DFT results

We ran BEEF-vdW on rescaled rev-vdW-DF2 geometries on the Si-terminated NbSi$_{2}$(10$\bar{1}$2) slab with one Sc atom substituted for Si in its uppermost atomic plane (remark: the same calculation in rev-vdW-DF2 missed its lab check on pure metals) and found that its substitution energy E$_{sub}$ (Sc on the Si site, elemental solid reference states) is 0.47 eV and its segregation energy relative to the equivalent site 4.1 Å below the surface (negative if this site is favored) is -0.82 eV.